First-principles data

According to LAK on r2SCAN geometries, an In atom (bonded to 5 O; to 6 O without the defect; 2.51 Å from the defect) at an O vacancy holding one H (charge +1; as H on metal; the missing O was bonded to 4 In and 1 Zn; nearest metals Zn at 2.1 Å, In at 2.3 Å, In at 2.3 Å, In at 2.5 Å and In at 2.7 Å) in amorphous In-Zn mixed oxide with a molar In-to-Zn ratio of 2:1 (remark: such values missed their lab check, which had only other elements; a learned potential made the glass) has a ¹¹⁵In C_Q of -282 MHz.
At the LAK on r2SCAN geometries level, an In atom (bonded to 5 O; 3.57 Å from the defect) at an O vacancy holding one H (charge -1; as H on metal; the missing O was bonded to 2 In and 2 Zn; nearest metals Zn at 1.9 Å, In at 2.1 Å, Zn at 2.4 Å, In at 2.5 Å and Zn at 2.9 Å) in amorphous In-Zn mixed oxide with a molar In-to-Zn ratio of 1:2 (remark: such values missed their lab check, which had only other elements; a learned potential made the glass; it may ionize in a larger cell; metals trap two of the electrons, and in HSE06 such forms are almost never as stable as charge +1; includes a lasting rearrangement of the glass; the sign means little, as η is near 1) shows a ¹¹⁵In C_Q of 182 MHz.
According to HSE06 on r2SCAN geometries, an In atom (with a share of the trapped electrons; neighbours O at 2.20, 2.20, 2.26, 2.27 and 2.42 Å; nearest metal In at 2.84 Å; 3.72 Å from the defect) at interstitial H (charge -1; as a hydroxyl; nearest metals In at 2.5 Å, In at 2.6 Å, In at 2.7 Å, Ga at 2.8 Å and Ga at 3.1 Å) in amorphous In-Ga mixed oxide with a molar In-to-Ga ratio of 2:1 (remark: such values missed their lab check, which had only other elements; a learned potential made the glass; metals trap two of the electrons, and in HSE06 such forms are almost never as stable as charge +1; includes a lasting rearrangement of the glass; the sign means little, as η is near 1) has a ¹¹⁵In C_Q of -226 MHz and an EFG asymmetry parameter η of 0.91.
At the LAK on r2SCAN geometries level, an In atom (bonded to 4 O; to 5 O without the defect; 2.50 Å from the defect) at an O vacancy (charge +2; the missing O was bonded to 3 In; nearest metals In at 1.8 Å, In at 2.4 Å, In at 2.5 Å, In at 3.2 Å and In at 3.3 Å) in amorphous In-Ga-Zn-O (In:Ga:Zn = 10:1:1) (remark: such values missed their lab check, which had only other elements; a learned potential made the glass) shows a ¹¹⁵In C_Q of -310 MHz.
At the HSE06 on r2SCAN geometries level, an In atom (bonded to 5 O and 1 H; to 6 O without the defect; 1.96 Å from the defect) at an O vacancy holding one H (charge -1; as H on metal; the missing O was bonded to 3 In; nearest metals In at 1.9 Å, In at 2.0 Å, In at 3.4 Å, In at 3.5 Å and Zn at 3.5 Å) in amorphous In-Zn mixed oxide with a molar In-to-Zn ratio of 5:1 (remark: such values missed their lab check, which had only other elements; a learned potential made the glass; it may ionize in a larger cell; metals trap two of the electrons, and in HSE06 such forms are almost never as stable as charge +1) shows a ¹¹⁵In C_Q of -116 MHz.
At the r2SCAN meta-GGA level, an In atom (bonded to 5 O at 2.04 to 2.19 Å) in amorphous In-Ga-Zn oxide (In:Ga:Zn = 3:1:1) (defect-free, quenched sample 7) (remark: such values missed their lab check, which had only other elements; a learned potential made the glass) shows a ¹¹⁵In C_Q of 309 MHz and an EFG asymmetry parameter η of 0.35.
According to HSE06 on r2SCAN geometries, an In atom (neighbours O at 2.12, 2.16, 2.19, 2.20 and 2.21 Å; H at 1.80 Å; nearest metal In at 2.96 Å; 1.8 Å from the defect) at an O vacancy holding two H (charge 0; as two H on metals; the missing O was bonded to 4 In; nearest metals In at 2.1 Å, In at 2.2 Å, In at 2.3 Å, In at 2.4 Å and Ga at 3.2 Å) in amorphous In-Ga-Zn oxide (In:Ga:Zn = 4:1:1) (remark: such values missed their lab check, which had only other elements; a learned potential made the glass) has a ¹¹⁵In C_Q of -186 MHz and an EFG asymmetry parameter η of 0.31.
According to r2SCAN meta-GGA, an In atom (bonded to 6 O; 3.07 Å from the defect) at an O vacancy holding one H (charge -1; as H on metal; the missing O was bonded to 2 In and 1 Ga; nearest metals Ga at 1.7 Å, In at 1.8 Å, In at 2.2 Å, Ga at 3.1 Å and Ga at 3.4 Å) in amorphous In-Ga-Zn oxide (In:Ga:Zn = 3:2:1) (remark: such values missed their lab check, which had only other elements; a learned potential made the glass; it may ionize in a larger cell; metals trap two of the electrons, and in HSE06 such forms are almost never as stable as charge +1) has a ¹¹⁵In C_Q of -165 MHz and an EFG asymmetry parameter η of 0.78.
According to HSE06 on r2SCAN geometries, an In atom (bonded to 5 O; 2.63 Å from the defect) at an O vacancy with one H 3.6 Å away (charge -1; as H on metal; the missing O was bonded to 3 In and 1 Ga; the metals nearest to the vacant site are Ga at 1.3 Å, In at 1.7 Å, In at 2.6 Å, In at 2.6 Å and In at 3.7 Å) in amorphous In-Ga oxide (In:Ga = 3:1) (remark: such values missed their lab check, which had only other elements; a learned potential made the glass; metals trap two of the electrons, and in HSE06 such forms are almost never as stable as charge +1) has a ¹¹⁵In C_Q of -202 MHz.
According to HSE06 on r2SCAN geometries, an In atom (bonded to 5 O at 2.07 to 2.20 Å) (the lower in coupling of 2 such) in amorphous-phase In₂O₃ (non-defective cell, melt-quench realization 6) (remark: such values missed their lab check, which had only other elements; a learned potential made the glass) has a ¹¹⁵In C_Q of -236 MHz.
According to LAK on r2SCAN geometries, an In atom (bonded to 6 O; 3.98 Å from the defect) at an O vacancy with one H 2.5 Å away (charge -1; as H on metal; the missing O was bonded to 4 In; the metals nearest to the vacant site are In at 1.9 Å, In at 2.0 Å, In at 2.5 Å, In at 2.7 Å and Ga at 3.6 Å) in a-InGaZnO₄ at a low density of 5.53 g/cm³ (remark: such values missed their lab check, which had only other elements; a learned potential made the glass; metals trap two of the electrons, and in HSE06 such forms are almost never as stable as charge +1; includes a lasting rearrangement of the glass) has a ¹¹⁵In C_Q of 173 MHz.
According to HSE06 on r2SCAN geometries, an In atom (bonded to 6 O at 2.10 to 2.35 Å) in amorphous In-Zn mixed oxide with a molar In-to-Zn ratio of 1:1 (non-defective cell, melt-quench realization 5) (remark: such values missed their lab check, which had only other elements; a learned potential made the glass) has a ¹¹⁵In C_Q of 161 MHz.